Calculated properties

Formula; Case; Theory; Remark; Result
the reaction CHCO* → CH* + CO* on Rh(100); -; harmonic transition-state theory on optB88-vdW//rev-vdW-DF2; the same calculation in rev-vdW-DF2 missed its lab check on barriers; "log10 k_f(200 °C) in s⁻¹ 9.4; log10 k_f(300 °C) in s⁻¹ 10.0; log10 k_f(400 °C) in s⁻¹ 10.4; log₁₀(k_−1/s⁻¹), reverse step, per site with θ = 1 for each reacting adsorbate, T = 300 °C -0.8"
the reaction CH3OH* → CH3O* + H* on Ru(10-15) precovered with 5.9 C2H5 per nm²; 1.35 nm² cell; harmonic transition-state theory on r2SCAN+rVV10//rev-vdW-DF2; "the same calculation in rev-vdW-DF2 missed its lab check on clean surfaces' barriers; the layer has a lower arrangement that the search missed; the search may have missed a lower arrangement of the layer"; "log10 k_f(200 °C) in s⁻¹ 7.5; log10 k_f(300 °C) in s⁻¹ 8.5; log10 k_f(400 °C) in s⁻¹ 9.1"
surface reaction Al(C₂H₅)₃(a) → Al(C₂H₅)₂(a) + C₂H₅(a) on Al-terminated Al₃Ta(110) with Br preadsorbed at 5.7 atoms nm⁻²; supercell area of 1.4 nm²; harmonic transition-state theory on rev-vdW-DF2; "this method missed its lab check on clean surfaces' barriers; an adsorbed state may be short-lived; the barrier may be far too high, as the path may not begin at the reactant's lowest pose; the layer rearranges into a higher form than its reference, and a lower one may exist; only an estimate, as no saddle converged; may be too fast, as any rise to the separated fragments isn't counted"; "log10 k_f(200 °C) in s⁻¹ 8.6; log10 k_f(300 °C) in s⁻¹ 9.5; log10 k_f(400 °C) in s⁻¹ 10.0"
*CCHCHCHC → *CCHCHCC + *H on the Al/Ru-terminated RuAl(110) facet; -; harmonic transition-state theory on optB88-vdW//rev-vdW-DF2; the same calculation in rev-vdW-DF2 missed its lab check on barriers; "log10 k_f(200 °C) in s⁻¹ -0.3; log10 k_f(300 °C) in s⁻¹ 2.1; log10 k_f(400 °C) in s⁻¹ 3.8; log₁₀(k_−1/s⁻¹), reverse step, per site with θ = 1 for each reacting adsorbate, T = 300 °C 4.6"
CH₂NH₂* dissociation to CH₂* and NH₂* on the mixed Ni/Si termination of NiSi(010) (b < a < c setting); -; harmonic transition-state theory on RPBE//rev-vdW-DF2; -; "log10 k_f(200 °C) in s⁻¹ 2.6; log10 k_f(300 °C) in s⁻¹ 4.7; log10 k_f(400 °C) in s⁻¹ 6.2; log₁₀(k_−1/s⁻¹), reverse step, per site with θ = 1 for each reacting adsorbate, T = 300 °C -0.4"
Al(CH₃)₂Cl* → Al(CH₃)Cl* + CH₃* over CoAl(110) terminated by Al and Co, CH₃ precoverage 6.6 nm⁻²; supercell area of 0.91 nm²; harmonic transition-state theory on rev-vdW-DF2; "this method missed its lab check on clean surfaces' barriers; the layer rearranges into a higher form than its reference, and a lower one may exist; an adsorbed state may be short-lived; the barrier may be too high, as the path starts above the reactants' lowest state; the saddle has no imaginary mode on a rigid slab; may be too fast, as any rise to the separated fragments isn't counted"; "log10 k_f(200 °C) in s⁻¹ 1.8; log10 k_f(300 °C) in s⁻¹ 3.6; log10 k_f(400 °C) in s⁻¹ 4.9"
CF₃CO* → CCF₃* + O* on Ir(111) with 5.8 × 10¹⁴ O atoms/cm² present beforehand; supercell area of 1.03 nm²; harmonic transition-state theory on RPBE//rev-vdW-DF2; the barrier may be too high, as the path starts above the reactants' lowest state; "log10 k_f(200 °C) in s⁻¹ -9.4; log10 k_f(300 °C) in s⁻¹ -5.5; log10 k_f(400 °C) in s⁻¹ -2.8; log₁₀(k_−1/s⁻¹), reverse step, per site with θ = 1 for each reacting adsorbate, T = 300 °C -1.5"
reaction Si2Cl6* → 2 SiCl3* on Mo/Si-terminated tetragonal MoSi2(110); -; harmonic transition-state theory on optB88-vdW//rev-vdW-DF2; "the same calculation in rev-vdW-DF2 missed its lab check on barriers; the barrier may be too low, as DFT didn't follow the whole path; it probably has a faster way to split"; "log10 k_f(200 °C) in s⁻¹ 10.2; log10 k_f(300 °C) in s⁻¹ 10.6; log10 k_f(400 °C) in s⁻¹ 10.9; log₁₀(k_−1/s⁻¹), reverse step, per site with θ = 1 for each reacting adsorbate, T = 300 °C 1.0; base-10 logarithm of the reactive sticking coefficient at 300 °C 0.0"
the reaction Mo(C6H6)(CO)3* → Mo(CO)3* + C6H6* on Mo(110) precovered with 11.4 H per nm²; 1.75 nm² cell; harmonic transition-state theory on optB88-vdW//rev-vdW-DF2; "the same calculation in rev-vdW-DF2 missed its lab check on clean surfaces' barriers; the surface itself rearranges; only an estimate, as no saddle converged; may be too fast, as any rise to the separated fragments isn't counted"; "log10 k_f(200 °C) in s⁻¹ -30.7; log10 k_f(300 °C) in s⁻¹ -22.9; log10 k_f(400 °C) in s⁻¹ -17.5; base-10 logarithm of the reaction probability per incident gas molecule at 300 °C, if not blocked by the layer -6.4"
reaction AlH3(N(CH3)3)* → AlH3* + N(CH3)3* on Al-terminated Al3Ti(110) precovered with 3.6 N(CH3)2 per nm²; supercell area of 1.4 nm²; harmonic transition-state theory on r2SCAN+rVV10//rev-vdW-DF2; "the same calculation in rev-vdW-DF2 missed its lab check on clean surfaces' barriers; an adsorbed state may be short-lived; it may split as it lands; getting through the layer probably has a higher barrier; no saddle, as the path falls straight to the products; may be too fast, as any rise to the separated fragments isn't counted"; "log10 k_f(200 °C) in s⁻¹ 13.0; log10 k_f(300 °C) in s⁻¹ 12.9; log10 k_f(400 °C) in s⁻¹ 12.6"
SiCl₄* → SiCl₃* + Cl* on Si-terminated NiSi₂(111) with 15.6 Si/nm² preadsorbed; supercell area of 1.15 nm²; harmonic transition-state theory on r2SCAN+rVV10//rev-vdW-DF2; "the same calculation in rev-vdW-DF2 missed its lab check on clean surfaces' barriers; may be too fast, as any rise to the separated fragments isn't counted"; "log10 k_f(200 °C) in s⁻¹ 5.4; log10 k_f(300 °C) in s⁻¹ 6.6; log10 k_f(400 °C) in s⁻¹ 7.5; base-10 logarithm of the reactive sticking coefficient at 300 °C -6.2"
the reaction Zr(CH3)2Cp2* → Zr(CH2)(CH3)Cp2* + H* on Si-terminated ZrSi2(021) (axes c < a < b); -; harmonic transition-state theory on optB88-vdW//rev-vdW-DF2; the same calculation in rev-vdW-DF2 missed its lab check on barriers; "log10 k_f(200 °C) in s⁻¹ 6.8; log10 k_f(300 °C) in s⁻¹ 7.8; log10 k_f(400 °C) in s⁻¹ 8.5; log₁₀(k_−1/s⁻¹), reverse step, per site with θ = 1 for each reacting adsorbate, T = 300 °C -1.4; base-10 logarithm of the reactive sticking coefficient at 300 °C -0.4"